Simulation summary

| Compound | Symmetry | Method | Wavelength of the reflectance dip [nm] | R at the reflectance dip [%] |
|---|---|---|---|---|
| Ag3Br3F | Cmcm, orthorhombic | r²SCAN+rVV10 | 500 | 6 |
| La2Pt4AlSi3 | P-4m2 | r²SCAN | 530 | 39 |
| cubic Heusler Ni2MnGa | - | r²SCAN | 410 | 33 |
| Tm2Zn17 | R-3m, rhombohedral | r²SCAN | 600 | 58 |
| MgIrZnSi | P63mc | r²SCAN | 530 | 45 |
| Ca5Au2In | I4/mcm, tetragonal | r²SCAN | 570 | 63 |
| Sc4Bi2O | I4/mmm | r²SCAN | 600 | 30 |
| Ag2AuZn5 | I4/mmm, tetragonal | r²SCAN | 420 | 66 |
| Rh2InSi | P4/mmm, tetragonal | r²SCAN | 720 | 45 |
| ZrRh4Sn6 | I-42m, tetragonal | r²SCAN | 660 | 44 |
| Ba3Zn2In3 | C2/m | r²SCAN | 470 | 44 |
| BaAg2Al3 | P6/mmm | r²SCAN | 460 | 51 |
| HfI3 | P63/mcm | r²SCAN+rVV10 | 690 | 12 |
| CoRh3Ga2 | P4/mmm | r²SCAN | 690 | 50 |
| Fe3NiN | Pm-3m, cubic | r²SCAN | 410 | 41 |
| Pt9Zn2In | P4/mmm, tetragonal | r²SCAN | 690 | 58 |
| TiCu2Zn3 | P63/mmc | r²SCAN | 520 | 42 |
| La2Pt3AuSn4 | P-4m2, tetragonal | r²SCAN | 430 | 39 |
| SrCaGa2Si2 | P63/mmc | r²SCAN | 410 | 39 |
| Y6ON5 | C2/m | r²SCAN | 730 | 1 |
| BaGa3Al4 | P4/mmm, tetragonal | r²SCAN | 530 | 59 |
| Ni2IrSn4 | C2/m, monoclinic | r²SCAN | 450 | 46 |
| LaInBi2 | P4/mmm | r²SCAN+rVV10 | 400 | 48 |
| ordered Ta0.5Nb0.5 | P2_1/m, monoclinic | r²SCAN | 560 | 45 |